DFT results

When Cr2O3 (eskolaite, R-3c) is measured, the band gap is 3.5 eV. Calculations on orthorhombic chromium(III) oxide (Cr<sub>2</sub>O<sub>3</sub>) in Pbca, orthorhombic with r2SCAN+DMFT at 600 K with no U on the anions yield a threshold energy hν for an absorption coefficient of 5 per μm (insulator, DMFT) of 2.1 eV, a fraction of incident solar energy absorbed by the 200 nm insulating layer in DMFT of 33 %, a DMFT absorption coefficient at 633 nm of 2.2 per μm, a reflectance at a wavelength of 633 nm from dynamical mean-field theory of 25 % and a paramagnetic-phase gap from DMFT optics of 1.9 eV.